DFT results

[r2SCAN] Mn3CoB4 (Pm): resistivity × MFP, worst axis = 20.7 ×10⁻¹⁶ Ω m², transport spin polarization = 18 %
[r2SCAN] SrPd₂As₂ (I4/mmm): resistivity × MFP, worst axis = 48.3 ×10⁻¹⁶ Ω m²
[r2SCAN] Ba₇Ir₁₂B₁₂ (R3̄m): resistivity × MFP, worst axis = 62.5 ×10⁻¹⁶ Ω m², transport spin polarization = -7 %
[r2SCAN] Cr₃RhP₄ (Pm): resistivity × MFP, worst axis = 40.8 ×10⁻¹⁶ Ω m², transport spin polarization = 30 %
[r2SCAN] SrAu₄Al₂ (I4/mmm): resistivity × MFP, worst axis = 19.3 ×10⁻¹⁶ Ω m²
[r2SCAN] Sc4MgZr (C2/m): resistivity × MFP, worst axis = 34.1 ×10⁻¹⁶ Ω m²
[r2SCAN] Sc3ZrCu2 (P4/mmm): resistivity × MFP, worst axis = 21.2 ×10⁻¹⁶ Ω m²
[r2SCAN] Ti₂PS (R3m): resistivity × MFP, worst axis = 13.2 ×10⁻¹⁶ Ω m²
[r2SCAN] Ti5Ta2Nb4 (C2/m): resistivity × MFP, worst axis = 19.3 ×10⁻¹⁶ Ω m²
[r2SCAN] Y₆AuIn₅ (Cmmm): resistivity × MFP, worst axis = 24.4 ×10⁻¹⁶ Ω m²
[r2SCAN] Sc3Ir3Ge2Si (P-62m): resistivity × MFP, worst axis = 90.1 ×10⁻¹⁶ Ω m²
[r2SCAN] Ca₂Zn₃In₅ (Ibam): resistivity × MFP, worst axis = 32.9 ×10⁻¹⁶ Ω m²